Calculated properties

Formula; Symmetry; Theory; Result
Li6Zr6HCl18; P1; r2SCAN; "minimum Zr–H interatomic distance 2.15 Å; minimum Li–Cl interatomic distance 2.42 Å; minimum Zr–Cl interatomic distance 2.55 Å"
Ca3Pd3Tl2Pb; Amm2, orthorhombic; r2SCAN; "minimum Pd–Pb interatomic distance 2.84 Å; minimum Pd–Tl interatomic distance 2.87 Å; minimum Ca–Pd interatomic distance 3.08 Å"
Hf4CoPt; I422, tetragonal; r2SCAN; "minimum Co–Pt interatomic distance 2.74 Å; minimum Hf–Co interatomic distance 2.76 Å"
BaSr2F8; Immm, orthorhombic; r2SCAN; "dNN(F–F) 1.96 Å; minimum Sr–F interatomic distance 2.49 Å; minimum Ba–F interatomic distance 2.69 Å"
Mg2Pt9Sn; P4/mmm, tetragonal; r2SCAN; "minimum Mg–Pt interatomic distance 2.77 Å; dNN(Pt–Pt) 2.77 Å; minimum Pt–Sn interatomic distance 2.80 Å"
TiTaMo6; P4/mmm; r2SCAN; "dNN(Mo–Mo) 2.74 Å; minimum Ti–Mo interatomic distance 2.74 Å; minimum Ta–Mo interatomic distance 2.75 Å"
LiSr2AgO4; P4/mmm, tetragonal; r2SCAN; "minimum Ag–O interatomic distance 2.01 Å; minimum Li–O interatomic distance 2.03 Å; minimum Sr–O interatomic distance 2.64 Å"
Fe2Co; P-3m1, trigonal; r2SCAN; "minimum Fe–Co interatomic distance 2.45 Å; dNN(Fe–Fe) 2.45 Å"
LaMnGa3; I-4m2, tetragonal; r2SCAN; "dNN(Ga–Ga) 2.53 Å; minimum Mn–Ga interatomic distance 2.60 Å; minimum La–Ga interatomic distance 3.27 Å"
Mg3IrH5; C2, monoclinic; r2SCAN; "minimum Ir–H interatomic distance 1.66 Å; minimum Mg–H interatomic distance 1.90 Å"
MgZrPt2; Fm-3m; r2SCAN; "minimum Mg–Pt interatomic distance 2.82 Å; minimum Zr–Pt interatomic distance 2.82 Å"
Cs2RhNp2Se6; P-1, triclinic; r2SCAN+rVV10; "minimum Rh–Se interatomic distance 2.58 Å; minimum Np–Se interatomic distance 2.83 Å; minimum Cs–Se interatomic distance 3.54 Å"
Li2TiSe3; C2/m; r2SCAN; "minimum Ti–Se interatomic distance 2.56 Å; minimum Li–Se interatomic distance 2.64 Å"
Sc4In2CN; P-3m1, trigonal; r2SCAN; "minimum Sc–N interatomic distance 2.25 Å; minimum Sc–C interatomic distance 2.27 Å; minimum Sc–In interatomic distance 3.16 Å"
V8N; P4_2/mnm, tetragonal; r2SCAN; "minimum V–N interatomic distance 1.93 Å; dNN(V–V) 2.49 Å"
CoRuIr3; C2/m, monoclinic; r2SCAN; "minimum Co–Ir interatomic distance 2.56 Å; minimum Ru–Ir interatomic distance 2.64 Å"
Sr2Ag4InAl3; P-4m2; r2SCAN; "minimum Ag–Al interatomic distance 2.62 Å; minimum Ag–In interatomic distance 2.78 Å; minimum Sr–Ag interatomic distance 3.43 Å"
K3SbS3; P213; r2SCAN+rVV10; "minimum Sb–S interatomic distance 2.44 Å; minimum K–S interatomic distance 3.12 Å"
Cu3CdTi4O12; Im-3, cubic; r2SCAN+U; "minimum Cu–O interatomic distance 1.96 Å; minimum Ti–O interatomic distance 1.96 Å; minimum Cd–O interatomic distance 2.61 Å"
C8H8DyNO9; P-1, triclinic; r2SCAN+rVV10; "minimum H–O interatomic distance 0.97 Å; minimum N–H interatomic distance 1.03 Å; minimum H–C interatomic distance 1.08 Å; minimum C–O interatomic distance 1.25 Å; dNN(C–C) 1.37 Å; minimum Dy–O interatomic distance 2.29 Å"
Hg2SnF8; C2/m, monoclinic; r2SCAN; "minimum Sn–F interatomic distance 1.96 Å; minimum Hg–F interatomic distance 2.22 Å"
KTe6; C2/c; r2SCAN+rVV10; "dNN(Te–Te) 2.81 Å; minimum K–Te interatomic distance 3.62 Å"
KBiCu2F8; I422, tetragonal; r2SCAN; "minimum Cu–F interatomic distance 1.89 Å; minimum Bi–F interatomic distance 2.36 Å; minimum K–F interatomic distance 2.63 Å"
NaCa2EuF8; I4/mmm, tetragonal; r2SCAN; "minimum Eu–F interatomic distance 2.33 Å; minimum Ca–F interatomic distance 2.36 Å; minimum Na–F interatomic distance 2.41 Å"
Cs3As2Br6Cl3; P-3m1, trigonal; r2SCAN+rVV10; "minimum As–Br interatomic distance 2.49 Å; minimum As–Cl interatomic distance 2.72 Å; minimum Cs–Cl interatomic distance 3.60 Å"
YAg2Zn2; C2/m, monoclinic; r2SCAN; "dNN(Zn–Zn) 2.45 Å; minimum Ag–Zn interatomic distance 2.64 Å; minimum Y–Zn interatomic distance 3.02 Å"
LaCu2As2O4Se2; C2/m; r2SCAN; "minimum As–O interatomic distance 1.73 Å; minimum Cu–Se interatomic distance 2.43 Å; minimum La–O interatomic distance 2.45 Å"
RbCuMgTe2; Cmme, orthorhombic; r2SCAN+rVV10; "minimum Cu–Te interatomic distance 2.43 Å; minimum Mg–Te interatomic distance 2.82 Å; minimum Rb–Te interatomic distance 3.76 Å"
K2NaScO3; Cmme, orthorhombic; r2SCAN; "minimum Sc–O interatomic distance 1.94 Å; minimum Na–O interatomic distance 2.34 Å; minimum K–O interatomic distance 2.79 Å"
Cs2MnGeCl6; Fm-3m, cubic; r2SCAN+U+rVV10; "minimum Mn–Cl interatomic distance 2.53 Å; minimum Ge–Cl interatomic distance 2.64 Å; minimum Cs–Cl interatomic distance 3.66 Å"
BaRhGa2; Cmcm, orthorhombic; r2SCAN; "minimum Rh–Ga interatomic distance 2.56 Å; minimum Ba–Rh interatomic distance 3.08 Å"
AlCr2Te4; Fd-3m; r2SCAN+rVV10; "minimum Al–Te interatomic distance 2.65 Å; minimum Cr–Te interatomic distance 2.77 Å"